First-principles data

SiI2OCH3 adsorbed on Si-terminated ZrSi2(021) (axes c < a < b) by rev-vdW-DF2 -> Si–I bond length in the adsorbate 2.49 Å
SiIN(CH3)2 bound to the Si-terminated (210) face of TiSi (unit cell with b < c < a) by rev-vdW-DF2 -> Si–I bond length in the adsorbate 2.77 Å
cyclo[C(CH2CH3)(SiI)CHCHCHCH] adsorbed on Ni-terminated δ-Ni2Si(100) (axes b < a < c) by rev-vdW-DF2 -> Si–I bond length in the adsorbate 2.75 Å
SiICH2CHCH2 adsorbed on Ni/Si-terminated NiSi(010) (axes b < a < c) by rev-vdW-DF2 -> Si–I bond length in the adsorbate 2.68 Å